Computed values

Q: What does hybrid DFT (HSE06) give for BaCa$_7$Pb$_{16}$ [Pm] (remark: doubtful: the cell and its end members may not have kept one structure)?
A: The enthalpy of mixing ΔH$_{mix}$ from the Pnma end members BaPb$_2$ and CaPb$_2$ is 11.93 meV atom⁻¹.

Task: estimate the DFT-PBEsol result for BaCaPb$_4$ [Pnma] (remark: doubtful: the cell and its end members may not have kept one structure).
Answer: enthalpy of mixing ΔH$_{mix}$ from the Pnma end members BaPb$_2$ and CaPb$_2$ 11.74 meV atom⁻¹